DFT results

1. Cd3Zn3S4Se2 (C2/m): MACE-MPA-0+D3(BJ) (machine-learned potential) average volume per atom 18.8 A^3/atom
2. WOs2Ga (P4/mmm): MACE-MPA-0 (machine-learned potential) second-order elastic constant C44 148.1 GPa, ν (Hill average) 0.324, polycrystalline P-wave velocity 5.191 km/s, S-wave velocity of the polycrystalline material 2.651 km/s, Debye characteristic temperature from elastic data 362.8 K
3. Hf2TiSe3Te3 (P3m1): DFT (LDA) refractive index at a wavelength of 589 nm 3.103, refractive index at a wavelength of 193 nm 1.911, extinction coefficient at 193 nm 1.729
4. Au3Cd (I4/mmm), ε_[110] = +2%, uniaxial: BEEF-vdW density of states within about 0.2 eV of the Fermi energy 0.296 states/eV per atom, mean carrier speed at the Fermi energy 13.48 10⁵ m/s, energy relative to the unstrained structure 1.183 meV/atom, uniaxial normal stress (compression negative) 0.908 GPa
5. Mn5Ni (P-62m): DFT-r2SCAN density of states within about 0.2 eV of the Fermi energy 1.256 states/eV per atom
6. ordered RhIn0.25Al0.75 (P4/mmm), -1% biaxial strain parallel to (001): AM05 density of states within about 0.2 eV of the Fermi energy 0.316 states/eV per atom
7. La4RuMn3 (Pmm2): DFT-PBEsol ΔHf 0.18 eV atom⁻¹
8. Hf3Si2O10 (R-3m): DFT-PBEsol ΔHf -2.83 eV atom⁻¹